the gas-phase silylation Ir(hfac)(CO)2 + SiH4 → Ir(SiH3)(CO)2 + Hhfac (Hhfac: hexafluoroacetylacetone (enol), hfac: hexafluoroacetylacetonate) was studied in PBE0-D3(BJ)//ωB97X-D3(BJ) (remark: not checked against measurements), where its transition-state enthalpy at 298 K (relative to the separated reactants, singlet path, step 2 of 2) equals 61.7 kJ/mol.

the bimolecular gas-phase exchange MoOF$_4$ + SiCl$_4$ → MoOClF$_3$ + SiCl$_3$F was studied in ωB97M-V//ωB97X-D3(BJ) (remark: not checked against measurements; part of the path wasn't followed, so the barrier may be higher), where its transition-state enthalpy at 298 K (relative to the separated reactants, singlet path) equals 69.5 kJ/mol.